Calculated properties

crystal & space group & system & method & DOS near EF (about ±0.4 eV) [states/eV per atom] \\
\hline
tetragonal Nb₅BaO₈ & #83 & neutral missing Nb atom (v_Nb) (5-fold site), periodic cell with 28 atoms & PBEsol & 0.256 \\
rhombohedral CoRu₁₀Mo & #148 & Pd incorporated on the Co sublattice (Pd_Co), 1/4 substitution & HSE06 & 0.772 \\